Simulation summary

Q: What does GGA-PBEsol give for Ni2Cu4Al (space group R3m, No. 160) (-0.8% biaxial strain in the (0001) plane)?
A: The a-axis lattice constant is 2.540 Å, the unit-cell edge length c is 42.57 Å, the density is 8.347 g/cm^3, the average nearest-neighbor distance is 2.483 Å, the minimum first-shell distance around Al is 2.433 Å and the largest Al–ligand distance in the first coordination shell is 2.568 Å.

Task: estimate the rVV10 result for ZrSnPt3Se10 (space group P3m1, No. 156) (+1.6% biaxial strain in the (0001) plane, other dimensions held).
Answer: average DOS within approximately ±0.4 eV of the Fermi level 0.245 states/eV per atom, elastic strain energy 6.229 meV atom⁻¹ and average in-plane stress (tensile positive) 2.531 GPa

Task: estimate the r²SCAN+rVV10 result for NiCl2 (space group P21/c, No. 14).
Answer: density 3.593 g/cm^3, average nearest-neighbor distance 2.186 Å, a-axis lattice constant 5.302 Å, lattice parameter b 3.850 Å, unit-cell edge length c 5.947 Å and β angle of the conventional unit cell 99.34 degrees
Experimentally, NiCl2 (hexagonal, R-3m) has a density of 3.51 g/cm³.

Task: estimate the DFT-LDA result for CoCu5Pd3 (space group Imm2, No. 44).
Answer: net spin moment 0.23 μB/atom